Computed values

With r2SCAN, we obtain for a Co_B center in BN [F-43m, no. 216] (neutral charge state, spin magnetic moment 2 μB) (remark: rough, as its electronic state depends on the k-points; the force constants are rough) a Co self-force constant along the softest principal axis of 24.3 eV/Å², a middle eigenvalue of the on-site force-constant matrix of Co of 38.9 eV/Å² and an on-site force constant of Co along the stiffest direction of 39.0 eV/Å².
Calculations on a Co_i center in 3C-SiC [F-43m, no. 216] (in the q = -1 charge state) with r2SCAN yield a diagonal element of the isotropic on-site force-constant matrix of Co of 16.8 eV/Å².